Simulation summary

TASK gives Pt2Pd3Cu(101) (P4/mmm, No. 123) (10.7 Å film) a work function Φ of 4.5 eV.
CAM-B3LYP gives Sr at the Ca position (Sr_{Ca}) in CaYCuSTe2 (Cmcm, No. 63) (1 in 6) a computed maximum bandgap in the neighbourhood of the Fermi energy of 4.270 eV and a computed energy gap between occupied and unoccupied states of 4.270 eV.
hybrid DFT (HSE06) gives ScAg4(110) (I4/m, No. 87) (9.2 Å film) (remark: doubtful: it includes the strain energy of another functional's geometry) a specific surface energy of 1.2 J m⁻².
HISS gives a neutral Sb antisite on the As site (Sb_{As}) in In4PAs2Sb (P-42m, No. 111) (32-atom cell) a computed maximum bandgap in the neighbourhood of the Fermi energy of 0.604 eV and a computed energy gap between occupied and unoccupied states of 0.604 eV.
DFT-PBEsol gives Ba2GeO2Te2(010) (P21/m, No. 11) (12.8 Å film) an E_vac − E_VBM of 5.0 eV.
r²SCAN+rVV10 gives Cs2CrF6(110) (Fm-3m, No. 225) (9.4 Å film) (remark: doubtful: it includes the strain energy of another functional's geometry) a specific surface energy of 0.1 J m⁻².
DFT (LDA) gives a neutral Au antisite on the S site (Au_{S}) (3-fold site) in V2AuS4 (Imm2, No. 44) (35-atom cell) a density of states within about 0.4 eV of the Fermi energy of 0.543 states/eV per atom.
hybrid DFT (HSE06) predicts that Bi at the W position (Bi_{W}) (site 5 of 6) in Ta3W12Mo (C2/m, No. 12) (1 in 36) (remark: doubtful) has an energy of substitution of 3.1 eV.
DFT (r2SCAN) gives marcasite-type NiSe2 a density of states within about 0.4 eV of the Fermi energy of 0.645 states/eV per atom.
hybrid DFT (HSE06) gives YGeS (P4/nmm) a density of states within about 0.2 eV of the Fermi energy of 0.281 states/eV per atom.
vdW-DF-cx+SOC predicts that FeCo8 (I4/mmm, No. 139) has a density of states within about 0.2 eV of the Fermi energy of 1.059 states/eV per atom, a max. atomic spin moment ms of 2.533 μ_B and a largest magnitude of the atomic orbital moment μL of 0.073 μ_B.
DFT-PBEsol gives Sc2Se2Te(100) (Immm, No. 71) (3.9 Å film) an electron affinity χ of 4.3 eV.
GLLB-SC predicts that a sheet of WMoSSe3 (P21/m) (2 layers) has a computed VBM–CBM gap of 1.8 eV.
MACE-MPA-0 (machine-learned potential) gives Mn5Ni (P-62m, No. 189) a GH of 66.26 GPa, a Young's modulus (Voigt–Reuss–Hill average) of 169.4 GPa, a second-order elastic constant C11 of 248.3 GPa, a second-order elastic constant C12 of 110.0 GPa, a second-order elastic constant C13 of 35.88 GPa and a second-order elastic constant C33 of 286.5 GPa.
DFT (r2SCAN) gives Cd substituting for In in CsCl-type RhIn (Pm-3m) (1 in 16) a lattice parameter a of 3.203 Å, a mean dopant–neighbour distance over the 8 closest atoms of 2.807 Å and a volume change per atom of -0.150 %.
MACE-MPA-0+D3(BJ) (machine-learned potential) gives Ge substituting for Se in zinc-blende ZnSe (F-43m) (1 in 16) an energy of substitution of 3.2 eV.